Simulation summary

| formula | system | functional | remark | result |
|---|---|---|---|---|
| Si₄₆N₃₂C₂₆H₂₈ model of a-SiCN:H at 21 at% H | one NO molecule | transition-state theory on r²SCAN on r²SCAN+rVV10 geometries | not checked against measurements; the glass is a bond-switching model; the search can miss sites where the gas takes an electron or reacts; for the intact gas, which may also react with the glass; may be too low, as a cell with no path isn't counted; uncertain by an order of magnitude or more; a real film may be far more permeable; in some cells the gas reacts beyond the saddle | log10 P (P in mol m⁻¹ s⁻¹ Pa⁻¹, dilute gas, 25 °C, median of 3 cells) -36.5; log10 P (P in mol m⁻¹ s⁻¹ Pa⁻¹, dilute gas, 200 °C, median of 3 cells) -28.8; log10 P (P in mol m⁻¹ s⁻¹ Pa⁻¹, dilute gas, 400 °C, median of 3 cells) -24.9 |
| vitreous Al₂O₃ | one Ar atom, diffusion bottleneck in one simulation cell, ring of 6 Al + 6 O, center 1.42 Å from the nearest unperturbed host atom, closest contact d(Ar–Al) = 2.45 Å | transition-state theory on r²SCAN+rVV10 | not checked against measurements; a learned potential made the glass; bonds of the glass change; uncertain by an order of magnitude or more; a real film may be far more permeable | decimal logarithm of the permeability P (mol m⁻¹ s⁻¹ Pa⁻¹) of that simulation cell in the dilute-gas limit at 25 °C -91.0; decimal logarithm of the permeability P (mol m⁻¹ s⁻¹ Pa⁻¹) of that simulation cell in the dilute-gas limit at 200 °C -62.5; decimal logarithm of the permeability P (mol m⁻¹ s⁻¹ Pa⁻¹) of that simulation cell in the dilute-gas limit at 400 °C -48.1 |
| OH-containing amorphous SiO₂ (OH/Si molar ratio 1/6, cell composition Si₃₆O₇₅H₆) | one Ar atom, at one cell's limiting aperture, a ring window of 12 Si and 12 O atoms, centered 2.28 Å from the closest atom of the undeformed glass, nearest contact Ar–O 2.77 Å | transition-state theory on r²SCAN+rVV10 | not checked against measurements; the glass is a bond-switching model; uncertain by an order of magnitude or more; a real film may be far more permeable | decimal logarithm of the permeability P (mol m⁻¹ s⁻¹ Pa⁻¹) of that simulation cell in the dilute-gas limit at 25 °C -20.8; decimal logarithm of the permeability P (mol m⁻¹ s⁻¹ Pa⁻¹) of that simulation cell in the dilute-gas limit at 200 °C -18.3; decimal logarithm of the permeability P (mol m⁻¹ s⁻¹ Pa⁻¹) of that simulation cell in the dilute-gas limit at 400 °C -17.0 |
| SiOCN glass (H atomic fraction 11%, model stoichiometry Si₄₀O₄₀N₁₈C₁₀H₁₄) | one triplet O2 molecule | transition-state theory on r²SCAN on r²SCAN+rVV10 geometries | not checked against measurements; the glass is a bond-switching model; the search can miss sites where the gas takes an electron or reacts; uncertain by an order of magnitude or more; a real film may be far more permeable; in some cells the barrier is only a lower bound for its path | log10 P (P in mol m⁻¹ s⁻¹ Pa⁻¹, dilute gas, 25 °C, median of 5 cells) -27.9; log10 P (P in mol m⁻¹ s⁻¹ Pa⁻¹, dilute gas, 200 °C, median of 5 cells) -23.0; log10 P (P in mol m⁻¹ s⁻¹ Pa⁻¹, dilute gas, 400 °C, median of 5 cells) -20.5 |
| organosilicate glass (SiCOH) with one methyl group to three Si (modelled as Si30C10O55H30) | one H2O molecule | transition-state theory on r²SCAN+rVV10 | not checked against measurements; the glass is a bond-switching model; may hold only below about 10^4 Pa; uncertain by an order of magnitude or more; a real film may be far more permeable; in some cells one of the path's saddles is unconfirmed, so the barrier may be too low, or a lower path may be missing | log10 P (P in mol m⁻¹ s⁻¹ Pa⁻¹, dilute gas, 25 °C, median of 5 cells) -15.5 |
| regular-density glassy SiO₂ (structure created by bond switching) | one H2O molecule | transition-state theory on r²SCAN+rVV10 | not checked against measurements; the glass is a bond-switching model; uncertain by an order of magnitude or more; a real film may be far more permeable; in some cells a lower path may be missing | log10 P (P in mol m⁻¹ s⁻¹ Pa⁻¹, dilute gas, 200 °C, median of 5 cells) -17.3; log10 P (P in mol m⁻¹ s⁻¹ Pa⁻¹, dilute gas, 400 °C, median of 5 cells) -16.7; log10 P (P in mol m⁻¹ s⁻¹ Pa⁻¹, dilute gas, 900 °C, median of 5 cells) -15.9 |
| SiBCN glass (H atomic fraction 8%, model stoichiometry Si₂₈B₂₄N₅₄C₈H₁₀) | one NH3 molecule | transition-state theory on rev-vdW-DF2 on r²SCAN+rVV10 geometries | not checked against measurements; the glass is a bond-switching model; may hold only below about 10^-8 Pa; for the intact gas, which may also react with the glass; uncertain by an order of magnitude or more; a real film may be far more permeable; in some cells the gas only turns or shifts at the saddle, or the barrier is only a lower bound for its path, or a lower path may be missing, or counted from a lower form of the glass | log10 P (P in mol m⁻¹ s⁻¹ Pa⁻¹, dilute gas, 25 °C, median of 5 cells) -29.1 |
| vitreous Al₂SiO₅ | one He atom, in the ring of 4 Al, 2 Si and 6 O forming one cell's limiting constriction, whose centre lies 1.73 Å from the nearest atom of the undistorted network, shortest contact 2.11 Å for He···O | transition-state theory on r²SCAN+rVV10 | not checked against measurements; a learned potential made the glass; uncertain by an order of magnitude or more; a real film may be far more permeable | decimal logarithm of the permeability P (mol m⁻¹ s⁻¹ Pa⁻¹) of that simulation cell in the dilute-gas limit at 25 °C -30.0; decimal logarithm of the permeability P (mol m⁻¹ s⁻¹ Pa⁻¹) of that simulation cell in the dilute-gas limit at 200 °C -23.8; decimal logarithm of the permeability P (mol m⁻¹ s⁻¹ Pa⁻¹) of that simulation cell in the dilute-gas limit at 400 °C -20.7; decimal logarithm of the permeability P (mol m⁻¹ s⁻¹ Pa⁻¹) of that simulation cell in the dilute-gas limit at 900 °C -17.5 |
| amorphous silicon oxycarbide with 9% C and no H (modelled as Si42C10O64) | one Cl2 molecule | transition-state theory on PBE0-D3(BJ) on r²SCAN+rVV10 geometries | not checked against measurements; the glass is a bond-switching model; for the intact gas, which may also react with the glass; may be too low, as a cell with no path isn't counted; uncertain by an order of magnitude or more; a real film may be far more permeable; in some cells the top is approximate, as no saddle converged | log10 P (P in mol m⁻¹ s⁻¹ Pa⁻¹, dilute gas, 200 °C, median of 4 cells) -24.5; log10 P (P in mol m⁻¹ s⁻¹ Pa⁻¹, dilute gas, 400 °C, median of 4 cells) -21.9; log10 P (P in mol m⁻¹ s⁻¹ Pa⁻¹, dilute gas, 900 °C, median of 4 cells) -19.2 |
| organosilicate glass (SiCOH) with 25% of the bridging O atoms replaced by CH₂ (Si₃₂C₁₆O₄₈H₃₂ supercell) | one Cl2 molecule | transition-state theory on rev-vdW-DF2 on r²SCAN+rVV10 geometries | not checked against measurements; the glass is a bond-switching model; may hold only below about 10^4 Pa; for the intact gas, which may also react with the glass; may be too low, as a cell with no path isn't counted; uncertain by an order of magnitude or more; a real film may be far more permeable; in some cells one of the path's saddles is unconfirmed, so the barrier may be too low | log10 P (P in mol m⁻¹ s⁻¹ Pa⁻¹, dilute gas, 25 °C, median of 2 cells) -55.7 |
| hydrogen-containing amorphous carbon (36 at.% H, cell formula C₉₆H₅₄) | one HCl molecule, at the bottleneck of one cell, ring of 24 C atoms, centered 1.65 Å from the nearest atom of the unperturbed glass, shortest H–C distance 1.62 Å | transition-state theory on r²SCAN+rVV10 | not checked against measurements; the glass is a bond-switching model; for the intact gas, which may also react with the glass; a lower path may be missing; uncertain by an order of magnitude or more; a real film may be far more permeable | decimal logarithm of the permeability P (mol m⁻¹ s⁻¹ Pa⁻¹) of that simulation cell in the dilute-gas limit at 200 °C -33.9; decimal logarithm of the permeability P (mol m⁻¹ s⁻¹ Pa⁻¹) of that simulation cell in the dilute-gas limit at 400 °C -28.4 |
| low-k organosilicate glass (SiCOH) with a 1:1 CH3:Si ratio (Si₂₂C₂₂O₃₃H₆₆ supercell) | one N2 molecule, one amorphous cell, at the diffusion path's bottleneck, nearest atom 1.55 Å from its center in the gas-free matrix, minimum penetrant–matrix distance N–H 2.46 Å | transition-state theory on r²SCAN+rVV10 | not checked against measurements; the glass is a bond-switching model; what the saddle joins is unconfirmed; the top is approximate, as no saddle converged; uncertain by an order of magnitude or more; a real film may be far more permeable | decimal logarithm of the permeability P (mol m⁻¹ s⁻¹ Pa⁻¹) of that simulation cell in the dilute-gas limit at 25 °C -19.3; decimal logarithm of the permeability P (mol m⁻¹ s⁻¹ Pa⁻¹) of that simulation cell in the dilute-gas limit at 200 °C -17.5; decimal logarithm of the permeability P (mol m⁻¹ s⁻¹ Pa⁻¹) of that simulation cell in the dilute-gas limit at 400 °C -16.5 |
| vitreous TiO₂ | one H2O molecule | transition-state theory on r²SCAN on r²SCAN+rVV10 geometries | not checked against measurements; a learned potential made the glass; may hold only below about 10^1 Pa; for the intact gas, which may also react with the glass; uncertain by an order of magnitude or more; a real film may be far more permeable; in some cells the gas reacts beyond the saddle, or a lower path may be missing, or the gas only turns or shifts at the saddle | log10 P (P in mol m⁻¹ s⁻¹ Pa⁻¹, dilute gas, 25 °C, median of 5 cells) -46.0 |
| borophosphosilicate glass with three B and two P to 14 Si (modelled as Si28B6P4O75) | one H2O molecule, at one cell's bottleneck, in a ring of 5 Si, 1 B, 1 P and 7 O atoms, centred 2.12 Å from the nearest atom of the undisturbed glass, closest contact H to O 1.91 Å | transition-state theory on r²SCAN+rVV10 | not checked against measurements; the glass is a bond-switching model; may hold only below about 10^2 Pa; a lower path may be missing; uncertain by an order of magnitude or more; a real film may be far more permeable | decimal logarithm of the permeability P (mol m⁻¹ s⁻¹ Pa⁻¹) of that simulation cell in the dilute-gas limit at 25 °C -16.8 |
| hydrogenated amorphous silicon nitride (SiN:H) with 20% H (modelled as Si44N62H26) | one He atom | transition-state theory on rev-vdW-DF2 on r²SCAN+rVV10 geometries | not checked against measurements; the glass is a bond-switching model; uncertain by an order of magnitude or more; a real film may be far more permeable | log10 P (P in mol m⁻¹ s⁻¹ Pa⁻¹, dilute gas, 25 °C, median of 5 cells) -26.1; log10 P (P in mol m⁻¹ s⁻¹ Pa⁻¹, dilute gas, 200 °C, median of 5 cells) -21.4; log10 P (P in mol m⁻¹ s⁻¹ Pa⁻¹, dilute gas, 400 °C, median of 5 cells) -19.0 |
| amorphous BN with sp² bonding | one Ar atom | transition-state theory on r²SCAN+rVV10 | not checked against measurements; the glass is a bond-switching model; uncertain by an order of magnitude or more; a real film may be far more permeable; in some cells counted from a lower form of the glass, or one of the path's saddles is unconfirmed, so the barrier may be too low | log10 P (P in mol m⁻¹ s⁻¹ Pa⁻¹, dilute gas, 25 °C, median of 5 cells) -72.2; log10 P (P in mol m⁻¹ s⁻¹ Pa⁻¹, dilute gas, 200 °C, median of 5 cells) -50.7; log10 P (P in mol m⁻¹ s⁻¹ Pa⁻¹, dilute gas, 400 °C, median of 5 cells) -39.8 |
| P2O5-SiO2 glass with an atomic ratio Si:P of 8:1 (model composition Si₃₂P₄O₇₄) | one HF molecule | transition-state theory on r²SCAN on r²SCAN+rVV10 geometries | not checked against measurements; the glass is a bond-switching model; may hold only below about 10^-1 Pa; uncertain by an order of magnitude or more; a real film may be far more permeable; in some cells a lower path may be missing | log10 P (P in mol m⁻¹ s⁻¹ Pa⁻¹, dilute gas, 25 °C, median of 5 cells) -16.6 |
| Si₃₆N₂₂C₂₈H₅₄ model of a-SiCN:H at 39 at% H | one NO molecule | transition-state theory on r²SCAN on r²SCAN+rVV10 geometries | not checked against measurements; the glass is a bond-switching model; the search can miss sites where the gas takes an electron or reacts; uncertain by an order of magnitude or more; a real film may be far more permeable; in some cells the barrier is only a lower bound for its path, or the top is approximate, as no saddle converged | log10 P (P in mol m⁻¹ s⁻¹ Pa⁻¹, dilute gas, 25 °C, median of 5 cells) -22.8; log10 P (P in mol m⁻¹ s⁻¹ Pa⁻¹, dilute gas, 200 °C, median of 5 cells) -20.0; log10 P (P in mol m⁻¹ s⁻¹ Pa⁻¹, dilute gas, 400 °C, median of 5 cells) -18.5 |
| fluorosilicate glass (SiOF) with 7% F (modelled as Si36F8O68) | one He atom, at one cell's bottleneck, in a ring of 12 Si and 12 O atoms, centred 2.53 Å from the nearest atom of the undisturbed glass, closest contact He to O 2.60 Å | transition-state theory on r²SCAN+rVV10 | not checked against measurements; the glass is a bond-switching model; uncertain by an order of magnitude or more; a real film may be far more permeable | decimal logarithm of the permeability P (mol m⁻¹ s⁻¹ Pa⁻¹) of that simulation cell in the dilute-gas limit at 25 °C -13.2; decimal logarithm of the permeability P (mol m⁻¹ s⁻¹ Pa⁻¹) of that simulation cell in the dilute-gas limit at 200 °C -12.9; decimal logarithm of the permeability P (mol m⁻¹ s⁻¹ Pa⁻¹) of that simulation cell in the dilute-gas limit at 400 °C -12.7; decimal logarithm of the permeability P (mol m⁻¹ s⁻¹ Pa⁻¹) of that simulation cell in the dilute-gas limit at 900 °C -12.5 |
| porous organosilicate glass (SiCOH) with two methyl groups to three Si (modelled as Si27C18O45H54) | one HCl molecule, at one cell's bottleneck, centred 2.63 Å from the nearest atom of the undisturbed glass, closest contact H to O 2.56 Å | transition-state theory on r²SCAN+rVV10 | not checked against measurements; the glass is a bond-switching model; may hold only below about 10^5 Pa; a lower path may be missing; uncertain by an order of magnitude or more; a real film may be far more permeable | decimal logarithm of the permeability P (mol m⁻¹ s⁻¹ Pa⁻¹) of that simulation cell in the dilute-gas limit at 25 °C -10.6 |
| vitreous Si₄O₅N₂ | one He atom, in the ring of 6 Si, 1 N and 5 O forming one cell's limiting constriction, whose centre lies 2.13 Å from the nearest atom of the undistorted network, shortest contact 2.27 Å for He···O | transition-state theory on r²SCAN+rVV10 | not checked against measurements; a learned potential made the glass; uncertain by an order of magnitude or more; a real film may be far more permeable | decimal logarithm of the permeability P (mol m⁻¹ s⁻¹ Pa⁻¹) of that simulation cell in the dilute-gas limit at 25 °C -19.6; decimal logarithm of the permeability P (mol m⁻¹ s⁻¹ Pa⁻¹) of that simulation cell in the dilute-gas limit at 200 °C -17.1; decimal logarithm of the permeability P (mol m⁻¹ s⁻¹ Pa⁻¹) of that simulation cell in the dilute-gas limit at 400 °C -15.8; decimal logarithm of the permeability P (mol m⁻¹ s⁻¹ Pa⁻¹) of that simulation cell in the dilute-gas limit at 900 °C -14.5 |
| hydrogenated amorphous silicon carbide (a-SiC:H, 42 at.% H, Si₄₀C₄₄H₆₀ cell) | one HF molecule, single-cell bottleneck, center-to-nearest-atom distance 1.68 Å in the pristine glass, closest gas–glass approach 1.30 Å between H and H | transition-state theory on r²SCAN+rVV10 | not checked against measurements; the glass is a bond-switching model; may hold only below about 10^4 Pa; uncertain by an order of magnitude or more; a real film may be far more permeable | decimal logarithm of the permeability P (mol m⁻¹ s⁻¹ Pa⁻¹) of that simulation cell in the dilute-gas limit at 25 °C -20.7 |